Simulation summary

EAM (force field) predicts that monoclinic Cu2Ag2Ni3 (space group C2/m) has a bulk modulus of 115 GPa. r2SCAN meta-GGA predicts that tetragonal CuMn7O8 (space group P4/mmm) (on the lattice of Mg7CuO8) has a magnetic moment of 2.10 μB/atom. TASK gives CsMnSb (space group P4/nmm) a calculated smallest direct gap of 1.612 eV. r2SCAN meta-GGA predicts that tetragonal Cr2Ta3 (space group I4/mmm) (+3.6% biaxial strain in the (001) plane, other dimensions held) has a density of states within about 0.2 eV of the Fermi level of 1.210 states/eV per atom, an energy relative to the unstrained cell of 58.12 meV/atom and a mean in-plane stress, positive in tension of 15.52 GPa. HSE06 hybrid DFT predicts that rhombohedral Zn4MgS2Se3 (space group R3m) has a calculated band gap of 2.71 eV. DFT (PBEsol) gives MgRuCo2C (space group P4/mmm) a volume of 11.3 Å³/atom. DFT-LDA predicts that tetragonal TiCdN2 (space group I-42d) has a formation energy of -0.91 eV/atom. DFT (PBEsol) predicts that Ag4TiGeSe2Te4 (space group Cm) has a volume of 28.1 Å³/atom. r2SCAN meta-GGA predicts that ZrPd3Ge4 (space group Pm) has a mean distance from the Pd site to its first shell of neighbours of 2.772 Å. r2SCAN+rVV10 gives hexagonal W3TaSe8 (space group P-6m2) (-1.6% biaxial strain in the (0001) plane) a lattice constant a of 3.293 Å, a lattice constant c of 26.36 Å, a density of 9.150 g/cm³, a mean distance to the nearest neighbour of 2.539 Å, a shortest distance from Se to its first shell of neighbours of 2.532 Å and a longest distance from Se to its first shell of neighbours of 2.562 Å. vdW-DF-cx gives CaPb2Hf3O9 (space group Cmmm) an electron effective mass of 0.56 m_e. PET-MAD-S 1.6 (machine-learned potential) predicts that trigonal LuCaNaF6 (space group P3) (remark: without LO-TO splitting) has a highest zone-center phonon of 435 cm-1. PBEsol+D3(BJ) predicts that monoclinic Si3CS8 (space group C2) has a calculated band gap of 2.12 eV. HISS gives BiTl2FeO6 (space group P1) (spins parallel) a largest spin moment on one atom of 4.078 μB. DFT-LDA predicts that monoclinic Pt2SnHfS8 (space group P2/m) (remark: doubtful) has a hole mass (harmonic mean over directions) of 1.301 m_e. r2SCAN meta-GGA predicts that trigonal Ni2PtRu6 (space group P-3m1) (on the lattice of Fe6PtNi2) has a density of states within about 0.2 eV of the Fermi level of 1.068 states/eV per atom.